ωB97M-V//ωB97X-D3(BJ) gives gas-phase cleavage of RuCl₂(CO)₂⁺ into RuCl₂(CO) and CO with charge retention on CO (remark: not checked against measurements; a ground state's spin is unsure) a 0 K dissociation energy of 6.22 eV. ωB97M-V//ωB97X-D3(BJ) predicts that the gas-phase dissociation Ir(EtCp)2⁻ → Ir(EtCp) + EtCp⁻ (remark: not checked against measurements) has a 0 K dissociation energy of 3.43 eV.